compound	symmetry	system	method	result
Sc6PtSn2	No. 157	Cd substitutional on Sn (Cd(Sn)), sublattice concentration 1/12	DFT-r2SCAN	length of lattice vector a 8.031 angstrom; unit cell dimension c 3.637 angstrom; avg. dopant–NN distance (9 neighbors) 3.091 angstrom; atomic volume change ΔΩ/Ω_0 0.038 %
delafossite LaCuO2	No. 166	Be substitutional on Cu (Be(Cu)), doped with 6.25% beryllium	DFT-r2SCAN	length of lattice vector a 3.868 angstrom; unit cell dimension c 16.70 angstrom; avg. dopant–NN distance (2 neighbors) 1.455 angstrom; atomic volume change ΔΩ/Ω_0 -0.376 %
Fe5Al4Si	No. 123	-	DFT-PBEsol	length of lattice vector a 2.813 angstrom; unit cell dimension c 14.17 angstrom; ρ 6.148 g/cc; average nearest-neighbor distance ⟨d_NN⟩ 2.429 angstrom; shortest nearest-neighbor distance 2.372 angstrom
ordered AgGaS0.5Te1.5	No. 5	P substitutional on Te (P(Te)) (site 1 of 2), sublattice concentration 1/12	DFT-r2SCAN	length of lattice vector a 12.86 angstrom; cell length b 6.297 angstrom; unit cell dimension c 6.038 angstrom; avg. dopant–NN distance (4 neighbors) 2.406 angstrom; atomic volume change ΔΩ/Ω_0 -2.456 %
ordered Cd0.25Hg0.75Te	No. 38	In substitutional on Hg (In(Hg)) (site 1 of 2), sublattice concentration 1/12	DFT-r2SCAN	length of lattice vector a 4.704 angstrom; cell length b 9.260 angstrom; unit cell dimension c 13.16 angstrom; avg. dopant–NN distance (4 neighbors) 2.856 angstrom; atomic volume change ΔΩ/Ω_0 1.032 %
La4YCu5	No. 123	K substitutional on La (K(La)) (14-fold site), doped with 12.5% potassium	DFT-r2SCAN	length of lattice vector a 3.627 angstrom; unit cell dimension c 18.05 angstrom; avg. dopant–NN distance (14 neighbors) 3.437 angstrom; atomic volume change ΔΩ/Ω_0 1.084 %
La4AgZn3	No. 123	Y substitutional on La (Y(La)) (next to 4 Ag, 6 La and 4 Zn), sublattice concentration 1/16	DFT-r2SCAN	length of lattice vector a 3.763 angstrom; unit cell dimension c 14.93 angstrom; avg. dopant–NN distance (14 neighbors) 3.403 angstrom; atomic volume change ΔΩ/Ω_0 -1.378 %
ordered MoS0.5Se1.5	No. 25	Cr substitutional on Mo (Cr(Mo)) (site 3 of 4), sublattice concentration 1/8	r2SCAN+rVV10	length of lattice vector a 3.259 angstrom; cell length b 12.91 angstrom; unit cell dimension c 5.645 angstrom; avg. dopant–NN distance (6 neighbors) 2.411 angstrom; atomic volume change ΔΩ/Ω_0 -1.104 %
Ga7AlTe3Se5	P3m1	Br substituting for Se (site 2 of 5), 1 in 15	r2SCAN+D3(BJ)	length of lattice vector a 3.890 angstrom; unit cell dimension c 32.81 angstrom; avg. dopant–NN distance (3 neighbors) 2.679 angstrom; atomic volume change ΔΩ/Ω_0 0.440 %
SrNiAl2	No. 166	Ga substitutional on Al (Ga(Al)), sublattice concentration 1/16	DFT-r2SCAN	length of lattice vector a 4.190 angstrom; unit cell dimension c 17.25 angstrom; avg. dopant–NN distance (6 neighbors) 2.550 angstrom; atomic volume change ΔΩ/Ω_0 -0.326 %
ordered In0.5Ga0.5S0.5Se0.5	No. 31	-	DFT-PBEsol	length of lattice vector a 3.884 angstrom; cell length b 4.526 angstrom; unit cell dimension c 10.34 angstrom; ρ 5.403 g/cc; average nearest-neighbor distance ⟨d_NN⟩ 2.423 angstrom; shortest nearest-neighbor distance 2.317 angstrom
VTe2	No. 164	Ti substitutional on vanadium (Ti(V)), sublattice concentration 1/9	r2SCAN+rVV10	length of lattice vector a 3.730 angstrom; unit cell dimension c 6.506 angstrom; avg. dopant–NN distance (6 neighbors) 2.744 angstrom; atomic volume change ΔΩ/Ω_0 0.548 %
Y4ScSe4	No. 87	-	DFT-r2SCAN	length of lattice vector a 8.828 angstrom; unit cell dimension c 5.718 angstrom; ρ 5.340 g/cc; average nearest-neighbor distance ⟨d_NN⟩ 2.775 angstrom; shortest nearest-neighbor distance 2.723 angstrom
InTe	No. 225	Zn substitutional on In (Zn(In)), sublattice concentration 1/16	DFT-r2SCAN	length of lattice vector a 6.200 angstrom; avg. dopant–NN distance (6 neighbors) 2.986 angstrom; atomic volume change ΔΩ/Ω_0 -1.335 %
Ti3VC2P2	No. 156	Nb substitutional on vanadium (Nb(V)), sublattice concentration 1/4	DFT-r2SCAN	length of lattice vector a 3.170 angstrom; unit cell dimension c 11.34 angstrom; avg. dopant–NN distance (3 neighbors) 2.194 angstrom; atomic volume change ΔΩ/Ω_0 1.530 %
ordered CdSn0.5Ge0.5P2	No. 82	-	DFT-r2SCAN	length of lattice vector a 5.845 angstrom; unit cell dimension c 11.23 angstrom; ρ 4.676 g/cc; average nearest-neighbor distance ⟨d_NN⟩ 2.420 angstrom; shortest nearest-neighbor distance 2.338 angstrom
Ba2H3Br	No. 164	O substitutional on H (O(H)) (12-fold site), doped with 8.33% oxygen	DFT-r2SCAN	length of lattice vector a 4.427 angstrom; unit cell dimension c 7.677 angstrom; avg. dopant–NN distance (12 neighbors) 2.865 angstrom; atomic volume change ΔΩ/Ω_0 -0.634 %
MgTi2O4	I41/amd	Fe substituting for Mg, 1 in 4	DFT-r2SCAN	length of lattice vector a 5.983 angstrom; unit cell dimension c 8.519 angstrom; avg. dopant–NN distance (4 neighbors) 1.934 angstrom; atomic volume change ΔΩ/Ω_0 0.931 %
La4As2SbP	P4/mmm	-	DFT-r2SCAN	length of lattice vector a 4.431 angstrom; unit cell dimension c 6.265 angstrom; ρ 5.793 g/cc; average nearest-neighbor distance ⟨d_NN⟩ 3.132 angstrom; avg. distance from Sb to its 6 NNs 3.133 angstrom; avg. distance from P to its 6 NNs 3.133 angstrom
LaPt4CuGa2	R-3m	-	DFT-r2SCAN	length of lattice vector a 4.252 angstrom; unit cell dimension c 26.77 angstrom
MgHN	No. 40	-	DFT-r2SCAN	length of lattice vector a 5.532 angstrom; cell length b 4.571 angstrom; unit cell dimension c 4.532 angstrom
ordered In0.2Ga0.2Al0.6Sb	No. 160	-	DFT-r2SCAN	length of lattice vector a 4.416 angstrom; unit cell dimension c 54.08 angstrom
Ba4Sr4Ca5	No. 87	-	DFT-r2SCAN	length of lattice vector a 15.21 angstrom; unit cell dimension c 6.077 angstrom; ρ 2.598 g/cc; average nearest-neighbor distance ⟨d_NN⟩ 4.127 angstrom; shortest nearest-neighbor distance 4.032 angstrom
Hf2Mn3Fe	No. 166	Ni substitutional on Mn (Ni(Mn)), sublattice concentration 1/12	DFT-PBEsol	length of lattice vector a 4.816 angstrom; unit cell dimension c 12.06 angstrom; avg. dopant–NN distance (6 neighbors) 2.460 angstrom; atomic volume change ΔΩ/Ω_0 -0.164 %